First-principles data

Calculations on CuAlO(AsO4) (P21/c) (at 300 K) with r²SCAN yield a phononic part of the thermal conductivity for heat flow along the crystallographic a axis of 6.7 W m⁻¹ K⁻¹, a b-direction phonon thermal conductivity k$_{ph}$ of 8.4 W m⁻¹ K⁻¹ and a c-axis lattice thermal conductivity of 5.7 W m⁻¹ K⁻¹.